First-principles data

| formula | space group | case | theory | computed energy band gap [eV] |
|---|---|---|---|---|
| Na3Sc3Ga2N6 | P-6 | under biaxial strain of +1.6% in the (0001) plane, other dimensions fixed | GGA-PBEsol | 0.00 |
| Sc6Sn2As | P-62m | - | GGA-PBEsol | 0.00 |